Simulation summary

| Crystal | Space group | Case | Theory | Remark | Result |
|---|---|---|---|---|---|
| one S atom on isolated single-layer h-BN with a tetravacancy (N + 3 nearest neighbours) whose 6 rim atoms are O-substituted | - | activated complex for permeation | RPBE-D3(0) on r2SCAN+rVV10 geometries | a lower path may be missing | M_tot (spin) 2 μB |
| hydrogen-terminated silicon (110) surface (one H per topmost atom) after uptake of 0.8 HF per square nanometer | - | recoil ejection of H from the surface, H recoil perpendicular to and away from the surface, site 1.14 Å below the outermost atom, 1 H–Si surface bond, cell area 1.25 nm², 0 K | r2SCAN+rVV10 on r2SCAN geometries | the same calculation in r2SCAN missed its lab check on differences between elements' cohesive energies | unrelaxed binding energy of H (cost of removal as a neutral atom, all atoms fixed) 3.71 eV |
| amorphous In-Ga-Zn oxide (In:Ga:Zn = 2:1:3) | - | In atom (bonded to 6 O; 3.99 Å from the defect) at an O vacancy (charge 0; the missing O was bonded to 1 In and 3 Zn; nearest metals In at 1.4 Å, Zn at 1.9 Å, Zn at 2.0 Å, Zn at 2.2 Å and Zn at 3.2 Å) | r2SCAN meta-GGA | not checked against measurements; a learned potential made the glass; with the core hole its sign may differ | initial-state In 1s core-level binding energy shift relative to the In average in the defect-free film -0.30 eV; defect-induced initial-state shift in the In 1s binding energy of the same atom -0.12 eV |
| O vacancy close to the SiO2/Si0.75Ge0.25(001) interface, with unstrained Si0.75Ge0.25 | - | 3.1 Å from interface 1 in a-SiO2, coordinated by 2 Si | HSE06 hybrid DFT | one site in one model; this method missed its lab check | Fermi contact coupling of 29Si at the atom carrying the most spin, charge state +1 -1198.0 MHz |
| lutetium-doped HfO2 in the polar Pca2_1 phase, Lu on 6.25% of cation sites with compensating V_O on 1.56% of O sites | - | (111) film, 0% biaxial strain, Hf30Lu2O63 SQS cell, homogeneous polarization switching via the tetragonal phase | GGA-PBEsol | not checked against measurements | ferroelectric switching barrier 63.6 meV per formula unit; reaction energy of polarization switching, E_final − E_initial, without dopant rearrangement 10.4 meV per formula unit; spontaneous polarisation along c, taken as half the switched charge 50.1 μC/cm² |
| TiSi2O6 glass | - | one HCl molecule, deepest energy well in a single cell, centered 2.96 Å from the closest atom of the undisturbed matrix, with a closest contact of 2.02 Å between H and O | rev-vdW-DF2 on r2SCAN+rVV10 geometries | not checked against measurements; a learned potential made the glass; for the intact gas, which may also react with the glass | incorporation energy relative to the isolated gas species (negative if bound) -0.42 eV |
| a-Ga-Zn-O (cation ratio Ga:Zn = 1:5) | - | Zn atom (with a share of the trapped electrons; neighbours O at 1.97, 2.00 and 2.00 Å; nearest metal Zn at 2.35 Å; 4.81 Å from the defect) at interstitial H (charge -1; as a hydroxyl; nearest metals Zn at 2.4 Å, Zn at 2.5 Å, Zn at 2.6 Å, Zn at 2.6 Å and Zn at 2.8 Å) | r2SCAN meta-GGA | such values missed their lab check; a learned potential made the glass; it may ionize in a larger cell; metals trap two of the electrons, and in HSE06 such forms are almost never as stable as charge +1; includes a lasting rearrangement of the glass | ⁶⁷Zn NQCC (C_Q) 5.8 MHz; asymmetry parameter of the nuclear quadrupole interaction 0.43 |
| a-Ga-Zn-O (cation ratio Ga:Zn = 5:1) | - | Ga atom (bonded to 5 O; 3.88 Å from the defect) at an O vacancy (charge 0; the missing O was bonded to 3 Ga; nearest metals Ga at 1.5 Å, Ga at 1.6 Å, Ga at 2.2 Å, Ga at 3.1 Å and Zn at 3.5 Å) | r2SCAN meta-GGA | such values missed their lab check; a learned potential made the glass | ⁷¹Ga quadrupolar coupling constant C_Q -18.6 MHz; asymmetry parameter of the nuclear quadrupole interaction 0.49 |
| interstitial H in the SiO2/Si(111) interface region | - | 0.8 Å deep in the amorphous SiO2 measured from interface #2, number of bonds: 1 to O for charge +1 e, 1 to Si for charge -1 e | HSE06 hybrid DFT | one site in one model; this method missed its lab check; includes rebonding | mass-weighted displacement ΔQ between charge states +1 and -1 8.1 amu^½ Å |
| GaAlSb2 | P-4m2 | Rh on Ga's site, an ordered alloy | HSE06 hybrid DFT | - | nearest-neighbour distance d_NN of Rh (neighbour: Sb), charge -2 2.56 Å; displacement of Rh from the lattice site in charge state -2 0.20 Å |
| hafnium zirconate (HfZrO4) | No. 7 | N interstitial (N_i), total spin moment of 0 μB in the +5 charge state and 1 μB in the +4 charge state, with a metastable structure in the +5 charge state | r2SCAN meta-GGA | one charge is never the lowest (negative U); an unsure charge correction; one charge would lose its carrier to a band; a lower structure may be missing; the host also self-traps holes; from an extrapolated curve; such barriers missed their lab check, and real ones can be far lower | Marcus activation energy for hole capture by the defect in charge state +4 0.58 eV |
| indium gallium zinc oxide (InGaZnO4) | No. 10 | F interstitial paired with Li on the Zn site (F_i–Li_Zn), no cation disorder, net spin moment 3 μB in charge state +1 and 2 μB in charge state 0, charge state 0 being a metastable configuration | HISS + one-dimensional multiphonon theory with HSE06 coupling | the same atoms are lower as another defect; from an extrapolated curve; other routes probably dominate; such values missed their lab check badly, and real capture can be far faster | direct MPE electron capture cross section at 300 K (initial charge +1) 1.9e-22 cm² |
| Al7InN8 | No. 8 | K interstitial (K_i), ordered phase of the alloy | r2SCAN meta-GGA | this charge state isn't settled | nearest-neighbour distance d_NN of K (neighbour: N), charge 0 2.19 Å |
| hafnium(IV) silicate (HfSiO4) | No. 141 | Sb on the Hf site (Sb_Hf), charge -2, spin 1/2, about D2d symmetry, nucleus: Si with 4 O at 1.61 to 1.65 Å, 3.03 Å from the atom with the most spin, mean of 2 alike | DD-PBE0 on HSE06 geometries | this charge is never the stable one; the isotropic part lacks core polarization | ²⁹Si a_iso 5.21 MHz; b(²⁹Si) (A∥ = a + 2b) -0.15 MHz |
| amorphous phase of In-Ga-Zn-O with 10:1:1 cation stoichiometry | - | O atom (bonded to 3 In; to 4 In without the defect; 2.92 Å from the defect) at interstitial H (charge +1; as a hydroxyl; nearest metals In at 2.8 Å, In at 2.9 Å, In at 2.9 Å, In at 3.0 Å and In at 3.0 Å) | HSE06 on r2SCAN geometries | such values missed their lab check; a learned potential made the glass; includes a lasting rearrangement of the glass | ¹⁷O C_Q 5.55 MHz |
| the reaction Ni(CH3N(CH3)CH2CHN(CH3)CH3)* → Ni* + CH3N(CH3)CH2CHN(CH3)CH3* on Ni/Si-terminated NiSi(010) (axes b < a < c) | - | - | optB88-vdW//rev-vdW-DF2 | the same calculation in rev-vdW-DF2 missed its lab check | activation energy from the adsorbed reactant 0.85 eV |
| RuAl(110) with 1.0 bromine atoms per square nanometre on the terrace | - | etch step *RuBr + *Br → RuBr2(g) (the Ru is an adatom, and takes Br from the terrace), 1.00 nm² supercell | r2SCAN+rVV10 | not checked against measurements; r2SCAN+rVV10's magnetism here may be an artefact; the open-shell product is less sure | ΔE to the separated products 5.04 eV |
| monoclinic ZrO2 | P21/c | La on Zr's site next to Nb on Zr's site, charge 0 | r2SCAN meta-GGA | - | Bader effective charge of an individual O atom at a distance of 4.0 Å from the defect center -1.31 e; Bader effective charge of an individual O atom at a distance of 4.2 Å from the defect center -1.35 e; Bader effective charge of an individual O atom at a distance of 4.3 Å from the defect center -1.34 e |
| hexagonal germanium(IV) oxide | - | Rh on the Ge site (Rh_Ge) | HSE06 hybrid DFT | less sure for a partly filled d or f shell; the host's gap may be too narrow | transition level ε(2+/1+) measured from the VBM 0.70 eV; transition level ε(2+/1+) measured down from the CBM 4.89 eV; transition level ε(1+/0) measured from the VBM 2.30 eV; transition level ε(1+/0) measured down from the CBM 3.29 eV; transition level ε(0/1−) measured from the VBM 3.65 eV; transition level ε(0/1−) measured down from the CBM 1.93 eV |
| a Ga dangling bond (backed by three N) near the interface of SiO2 on the polar faces of Al0.25Ga0.75N | - | 0.6 Å into the Al0.25Ga0.75N from interface 1, the metal face, (0001), of Al0.25Ga0.75N against SiO2, total charge 0, reaction: among the atoms of Ga• + H2S, a step that breaks Ga-O and S-H and forms Al-S, Ga-O and O-H | HSE06 hybrid DFT | one path at one site in one model; not checked against measurements | initial-state energy on the reaction path, measured from the bare neutral dangling bond and isolated H2S -0.11 eV; relative energy of the final state (zero: separated neutral dangling bond and H2S gas molecule) -0.30 eV |
| the aqueous cleavage of the Ge-Ge bond of GeH2(GeH3)-GeH3 (a cluster model of germanium) by OH⁻ | - | no further explicit waters, etchant at 1 mol/L, associative path | PBE0-D3(BJ)/SMD//B3LYP-D4 | this method missed its lab check; with so few waters the separated reactants lie too high, so the etchant seems too reactive | ΔG(separated reactants → reactant complex) at 25 °C 18.9 kJ/mol; ΔG_TS1 relative to the sum of the isolated reactants (Ge–O bond making, T = 25 °C) 41.5 kJ/mol; relative Gibbs energy of intermediate 1 (adduct, 25 °C, separated reactants = 0) 33.6 kJ/mol; ΔG(TS2, Ge–Ge cleavage) vs. separated reactants at 25 °C 64.7 kJ/mol; G(INT2) − G(separated reactants) at 25 °C (bond broken, new group on the center) 27.8 kJ/mol; TS3 free energy referenced to the free reactants (H transfer, 25 °C) 66.1 kJ/mol |
| F on O's site in amorphous In-Ga-Zn oxide (In:Ga:Zn = 1:1:4) | - | mean over sites | r2SCAN + transition-state theory | a learned potential made the glass; not checked against measurements; a lower hop is often missed; one hop doesn't show how mobile it is | log10 k_hop for F relocating by its lowest-barrier hop, k in s⁻¹, q = +1, 100 °C -5.6; log10 k_hop for F relocating by its lowest-barrier hop, k in s⁻¹, q = +1, 250 °C -0.2; log10 k_hop for F relocating by its lowest-barrier hop, k in s⁻¹, q = +1, 400 °C 2.9 |
| gas-phase dissociative electron attachment e⁻ + PdCpH → PdH⁻ + Cp | - | - | CCSD(T)//ωB97X-D3(BJ) | not checked against measurements | thermodynamic threshold energy at 0 K 0.91 eV |
| initially clean TiO2-ended tetragonal SrTiO3(001) slab in which 9.9 O nm⁻² have each been replaced by 2 F | - | 1.21 nm² supercell | r2SCAN+rVV10 | a rebuilt layer, which a real surface needn't reach; the slab may be too thin | mean net atomic charge (Bader) before modification, surface Ti that gains 1 added F neighbors 2.31 e; average Bader charge on surface Ti atoms with 1 added F, after surface modification 2.32 e; starting mean length of the surviving Ti–O back bonds at surface Ti to which 1 added F will be bonded 1.932 Å; mean d(Ti–O) of intact back bonds, post-modification, surface Ti with 1 added F 1.926 Å |
| silicon dangling bond bonded to three N with Al substituted for the silicon atom, near the interface of Si3N4 on the polar faces of GaN | - | interface 2, GaN (000-1) (N face)/amorphous Si3N4, d = 1.0 Å into the Si3N4 | HSE06 hybrid DFT | one site in one model | spin-only total magnetic moment of the supercell, charge state 0 0.00 μB; d_min of the Al atom (bond to N, q = 0) 1.850 Å; atomic charge of Al in the intrinsic atomic orbital basis, charge state 0 1.13 e |
| S3SeZn4 | No. 215 | vanadium on the Zn site, ordered phase of the alloy | DD-RSH-CAM | this method missed its lab check on levels | free-to-bound emission linewidth at 300 K (electron capture in charge state +1) 0.41 eV |
| indium monophosphide (InP) | No. 216 | aluminum on the indium sublattice at the In-core 30° Shockley partial dislocation, Burgers vector 1/6⟨112⟩, line along ⟨110⟩, glide plane (111), core structure: glide set, with its core atoms paired along the line, one defect per 16.7 Å of line | r2SCAN meta-GGA | this method missed its lab check in Si | binding energy to the dislocation in charge state 0 (positive = attractive) 0.13 eV |
| elemental rhodium (Rh) | No. 225 | kink in the {100}-microfaceted close-packed step (A step) on the (111) surface, from the unreconstructed (659) vicinal surface, kink spacing 9.3 Å, terrace width 8.8 Å | RPBE on rescaled PBEsol geometries | the same calculation in r2SCAN+rVV10 missed its lab check; not converged with the slab's thickness or the k-mesh | kink creation energy 172 meV; average thermal kink spacing estimated at 25 °C for non-interacting kinks 110 nm; average thermal kink spacing estimated at 200 °C for non-interacting kinks 9.2 nm; average thermal kink spacing estimated at 400 °C for non-interacting kinks 2.8 nm |
| clean wurtzite ZnO(10-10) slab | - | ordered monolayer of the phosphonic acid C11H26NO3P (R-PO(OH)2 → RPO3H* + H*, R = 11-aminoundecyl, H* on a surface anion), packing density 2.98 molecules/nm², 1 per supercell | rev-vdW-DF2 | not checked against measurements | reaction energy per molecule relative to the uncoated surface and gas-phase molecules (negative = favorable) -4.08 eV; area-normalized reaction energy with respect to the uncoated substrate and the vapor (negative values favorable) -12.2 eV/nm² |
| As_Al near the interface of Al2O3-capped, cation-terminated In0.5Ga0.5As(001) | - | 2.1 Å into the amorphous Al2O3 from interface 1, the upper cation-terminated (001) face of In0.5Ga0.5As against Al2O3, at a site bonded to 6 O | HISS | one site in one model; includes a wider rearrangement of the stack; not converged with the cell's size; the same calculation in HSE06 missed its lab check | thermodynamic charge transition level ε(+2/0) referenced to the In0.5Ga0.5As valence band maximum 0.02 eV |
| cubic calcium difluoride | - | O_i diffusion, path: the lowest for long-range travel, charge 0 | GGA-PBEsol | a rival form or path lies close; not checked against measurements | ΔP_min, lowest principal value of the transition-state elastic dipole tensor less the orientational average of the ground-state one (P > 0 for expansion) 1.0 eV; middle eigenvalue of ΔP = P_saddle − ⟨P_ground state⟩, with ⟨ ⟩ the average over orientations (positive for lattice expansion) 4.2 eV; largest principal value of the saddle-point elastic dipole tensor relative to the orientationally averaged ground-state dipole tensor (positive for lattice expansion) 4.7 eV |
| H at an interstitial site in amorphous In-La oxide (In:La = 5:1 at. ratio) | - | site average | HISS | a learned potential made the glass; not checked against measurements | level depth E_C − ε(+1/-1) with charge -1 limited to the hydride form -0.71 eV |